Within DFT-r2SCAN, Pt3Te4 on 6H-SiC(0001) is found to have an interface energy per unit area of 0.78 J/m^2.

Within r2SCAN+rVV10 with HSE06 band edges, a RuAl (110) (Pm-3m) contact on TiS₃ (001) (P2₁/m) (remark: this method failed a lab check: a barrier's change between two metals on one substrate) is found to have an n-SBH of 0.15 eV and a p-SBH of 0.94 eV.

SrSn (010) (Cmcm)/CaSb₂O₆ (10-11) (P-31m) was studied in r2SCAN+rVV10, where its shortest film–substrate distance equals 2.27 Å and its dipole-induced potential shift at the interface equals -3.46 eV.

BaO₂ (001) (I4/mmm) on Cu₂CdSnS₄ (001) (I-42m) was studied in r2SCAN+rVV10 with HSE06 band edges, where its valence-band offset (film minus the substrate) equals -0.95 eV and its conduction-band offset (film minus the substrate) equals 1.84 eV.

Im-3m Cr(100) on I41/amd YSi2(001) was studied in r2SCAN+rVV10, where its work per unit area to separate the interface into two free surfaces equals 3.15 J/m^2, its shortest film–substrate distance equals 2.40 Å and its contact potential difference equals -0.70 eV.

TiSi(001)/Si(111) interface with Sb substituted for Si (impurity sheet density 0.49×10¹⁴ cm⁻²) was studied in DFT-r2SCAN (remark: the Fermi level reaches a band edge; an idealized interface; this method failed its lab check), where its change in the conduction-band Schottky barrier with dopant segregation (doped − undoped) equals -0.09 eV.

Within DFT-r2SCAN, a crystalline CuMo/amorphous HfO₂ gate stack, with 4.5 interfacial O atoms per nm² (remark: a learned potential made the glass; this method failed its lab check) is found to have an effective work function of 4.492 eV.

Within r2SCAN with HSE06 band edges, CaBi₂ on a GaAs (001) substrate (remark: this method failed its lab check) is found to have an n-SBH of 0.73 eV and a p-SBH of 0.49 eV.